Pb2B2O5 (P1, No. 1)
functional: r2SCAN with spin–orbit coupling
spin splitting ΔEVB: 4 meV
VB spin-splitting coefficient α: 0.08 eV Å
magnitude of the conduction-band spin splitting: 25 meV
conduction-band spin-splitting coefficient α: 0.19 eV Å

Rb2LaNpSe4 (P2/m, No. 10)
functional: r2SCAN+rVV10
mean Bader basin volume V_Bader of Rb: 28.9 Å³
mean Bader basin volume V_Bader of La: 22.3 Å³
mean Bader basin volume V_Bader of Np: 22.8 Å³
mean Bader basin volume V_Bader of Se: 39.9 Å³

FeNi6Pt2 (C2/m)
functional: r²SCAN
worst-axis resistivity scaling figure of merit ρ0 × λ: 11.8 ×10⁻¹⁶ Ω m²
spin polarisation of the current: 60 %

EuNiO3 (Pnma, No. 62)
functional: HSE06
size of the largest magnetic moment inside any europium atomic sphere: 5.91 μB
size of the largest magnetic moment inside any nickel atomic sphere: 1.17 μB

FeH2P2O7 (C2/c, No. 15)
functional: r2SCAN+U shifted to the HSE06 gap
real part of the refractive index at 589 nm with the electric field 41° off the a axis: 1.61
n(589 nm) at 29° from c: 1.62
b-axis refractive index at 589 nm: 1.70

SnSbTeSe2 (P21/m, No. 11)
functional: r2SCAN+rVV10
density of electronic states at εF: 0.33 per eV per atom

CsCl-type TbCd
functional: r²SCAN
5d-projected electron count per Tb site in the occupied bands: 2.5
centroid of the occupied Tb 5d PDOS (EF = 0): -1.64 eV
4d-projected electron count per Cd site in the occupied bands: 9.9
centroid of the occupied Cd 4d PDOS (EF = 0): -8.95 eV

Mn2CoGe (Imm2)
functional: r²SCAN
formation energy: -0.1 eV atom⁻¹